First-principles data

K2BaSnTe4 (I-42m) / DFT-r2SCAN / net spin moment 0.00 μB/atom
yttrium palladium borocarbide (I4/mmm) / DFT-r2SCAN / net spin moment 0.00 μB/atom
mercury monoxide (C2/c) / r²SCAN+rVV10 / net spin moment 0.00 μB/atom
Li2Pt2CuZn (P-6m2) / DFT-PBEsol / net spin moment 0.00 μB/atom
dibismuth triselenide (Immm) / r²SCAN+rVV10 / net spin moment 0.00 μB/atom
matlockite-type BaIF (P4/nmm) / DFT-HSE06 / net spin moment 0.00 μB/atom
Al3BS6 (P1) / DFT-r2SCAN / net spin moment 0.00 μB/atom
ordered ZrBr0.5Cl0.5 (R3m) / r²SCAN+rVV10 / net spin moment 0.00 μB/atom
Sc3Cd3CN (P3m1) / r²SCAN+rVV10 / net spin moment 0.00 μB/atom
Ca4Al4Si4H3 (P3m1) / DFT-PBEsol / net spin moment 0.00 μB/atom
tetragonal TiRh / DFT-r2SCAN (remark: the magnetic order is undecided) / net spin moment 0.00 μB/atom
Y3Ru (Pnma) / DFT-r2SCAN / net spin moment 0.00 μB/atom
Nb6AlSb (Pm-3) / DFT-r2SCAN (remark: the magnetic order is undecided) / net spin moment 0.16 μB/atom
BaTlPbH (P3m1) / DFT-HSE06 / net spin moment 0.00 μB/atom
Mg2In (I41/amd) / DFT-PBEsol / net spin moment 0.00 μB/atom
Hg4TaCl6 (Pm) / r²SCAN+rVV10 / net spin moment 0.00 μB/atom
BeBrCl (Pmm2) / r²SCAN+rVV10 / net spin moment 0.00 μB/atom
SiOS (Cmc21) / r²SCAN+rVV10 / net spin moment 0.00 μB/atom
K2Ge(OH)6 (R-3) / DFT-r2SCAN / net spin moment 0.00 μB/atom
Rb2PbF4 (I4/mmm) / r²SCAN+rVV10 / net spin moment 0.00 μB/atom
Cs4HgTeF4 (P3m1) / DFT-r2SCAN / net spin moment 0.00 μB/atom
Nb2BAs (P-6m2) / DFT-r2SCAN / net spin moment 0.00 μB/atom
Pb2Bi2O5 (C2/m) / r²SCAN+rVV10 / net spin moment 0.00 μB/atom
Zn2BeSi2O7 (P-421m) / DFT-r2SCAN / net spin moment 0.00 μB/atom
Ca3Au4Ga7 (Immm) / DFT-r2SCAN / net spin moment 0.00 μB/atom
LiAuSe (Fddd) / r²SCAN+rVV10 / net spin moment 0.00 μB/atom
HgXe3 (P63/mmc) / r²SCAN+D4 / net spin moment 0.00 μB/atom
cubic BaNbO3 / r²SCANh / net spin moment 0.00 μB/atom
Li2TiGeB2O8 (I-4) / DFT-r2SCAN / net spin moment 0.00 μB/atom
Cs2LiInF6 (Fm-3m) / DFT-HSE06 / net spin moment 0.00 μB/atom
AuCrO2 (P63/mmc) / r²SCAN+U+rVV10 / net spin moment 0.00 μB/atom
CaLaRh2P2 (Imm2) / DFT-r2SCAN / net spin moment 0.00 μB/atom